crystal & symmetry & functional & remark & mean altermagnetic spin-splitting energy calculated with the HSE06 hybrid functional [eV] \\
\hline
LiMnO₂ & No. 15 & HSE06 & - & 0.162 \\
CuSiO₃ & No. 15 & a test of r2SCAN+U's magnetic order (no splitting calculated) & not an altermagnet & 0.000 \\
AgCoF₅ & No. 15 & a study of an altermagnet's splitting in HSE06 (with r2SCAN+U's k-mesh correction) & from a coarse k-mesh & 0.022 \\
Ni₃Pa₂O₈ & No. 12 & a test of r2SCAN+U's magnetic order (no splitting calculated) & not an altermagnet & 0.000 \\
Cu₂SiO₄ & No. 121 & a test of r2SCAN's magnetic order (no splitting calculated) & - & 0.000 \\
BaCoO2 & P3121 & a test of r2SCAN+U's magnetic order (no splitting calculated) & - & 0.000 \\
Er8Mn3Mo5O28 & C2 & a test of r2SCAN+U's magnetic order (no splitting calculated) & - & 0.000 \\
Cu₂O(SO₄) & No. 141 & HSE06 & - & 0.094 \\
FeS & P321 & HSE06 & - & 0.058 \\